Calculated properties

| Crystal | Symmetry | Case | Theory | Electronic density of states near the Fermi level (within about 0.4 eV) [states/eV per atom] |
|---|---|---|---|---|
| Sc2InS | R-3m | Cl incorporated on the S sublattice, 1 in 7 | DFT-HSE06 | 0.370 |